HSE12 run on Ta6NbWC4N4 in Fmm2, No. 42 finished: calculated band-gap energy = 0.00 eV
HSEsol run on Ga3Al5PAs7 in Pm, No. 6, [001] axis strained uniaxially by +0.8% finished: calculated band-gap energy = 1.81 eV
DFT-PBEsol run on InAl4N2P3 in R3m, No. 160, under biaxial strain of -1% in the (0001) plane finished: calculated band-gap energy = 0.00 eV
hybrid DFT (HSE06) run on Sr2ZnPAs in Cmc21, No. 36 finished: calculated band-gap energy = 1.31 eV